DFT results

We ran PBEsol on LuInC3N6 in R3 and found that its mean electronic relative permittivity is 4.121, its long-wavelength refractive index (mean over directions) is 2.030 and its birefringence (extraordinary less ordinary index) is 0.603.
We ran PET-OMAD-S (machine-learned potential) on NaCdP in P6<sub>3</sub>/mmc, hexagonal and found that its shear modulus (Hill average) is 18.54 GPa, its Young's modulus (Hill average) is 46.65 GPa, its elastic constant C11 is 113.4 GPa, its elastic constant C12 is 56.24 GPa, its elastic constant C13 is 17.94 GPa and its elastic constant C33 is 16.85 GPa.
We ran LDA on ScRu2P2 in I4/mmm and found that its formation energy is -1.03 eV/atom.
When ScPd<sub>2</sub>Mg<sub>2</sub> in P-3m1, trigonal (cell parameters taken from ScPd<sub>2</sub>In<sub>2</sub>) is calculated with PBEsol, the resistivity from phonons at 300 K (in the basal plane) is 14.28 μΩ cm, the resistivity from phonons at 300 K (along c) is 14.50 μΩ cm, the electron-phonon coupling constant λ is 0.313 and the electrons' mean free path at 300 K is 9.162 nm.
We ran r2SCAN on SrGa<sub>2</sub>Se<sub>2</sub>Te<sub>2</sub> in Cccm, orthorhombic (remark: doubtful: two programs disagree under PBEsol) and found that its hole mass (harmonic mean over directions) is 0.615 m_e.
We ran WC on CaLiPb in I4/mmm, tetragonal and found that its density of states within about 0.2 eV of the Fermi level is 0.640 states/eV per atom.
When Ba<sub>2</sub>AgCu in R3m, rhombohedral is calculated with HISS, the elastic constant C13 is 7.55 GPa, the elastic constant C33 is 20.65 GPa, the elastic constant C44 is 4.70 GPa, the Poisson's ratio (Hill average) is 0.297, the longitudinal speed of sound in a polycrystal is 2.376 km/s and the transverse speed of sound in a polycrystal is 1.277 km/s.
When SrMg<sub>2</sub>As<sub>2</sub> in P-3m1, trigonal (cell parameters taken from SrMg<sub>2</sub>P<sub>2</sub>) is calculated with LDA, the calculated band gap is 1.12 eV.
When Mg<sub>2</sub>GaPN<sub>4</sub> in Pmn2<sub>1</sub>, orthorhombic (biaxially strained by +1.6% in the (001) plane, cell otherwise fixed) is calculated with PBEsol (remark: without LO-TO splitting), the highest zone-center phonon frequency is 901 cm-1.
We ran r2SCAN+D3(BJ) on zirconium disulfide (ZrS<sub>2</sub>) in R-3m, rhombohedral (under biaxial strain of +0.5% in the (0001) plane) and found that its strain normal to the (0001) plane is -0.262 %.
We ran PBEsol on In<sub>2</sub>Ga<sub>3</sub>Al<sub>2</sub>P<sub>7</sub> in R3m, rhombohedral and found that its hole mass (harmonic mean over directions) is 0.304 m_e, its shear modulus (Hill average) is 42.71 GPa, its Young's modulus (Hill average) is 108.5 GPa, its elastic constant C11 is 142.7 GPa and its elastic constant C12 is 49.33 GPa.
When Bi2O2S in Pnnm (+1% uniaxial strain along [001], other dimensions held) is calculated with RS-DDH, the calculated smallest direct gap is 1.931 eV.